compound	system	method	remark	nuclear quadrupole coupling constant C_Q of ⁷¹Ga [MHz]	EFG asymmetry parameter η
non-crystalline InGaZnO₄	Ga atom (bonded to 4 O at 1.85 to 1.86 Å), defect-free, quenched sample 2	DFT (r2SCAN)	such values missed their lab check; a learned potential made the glass	20.7	0.53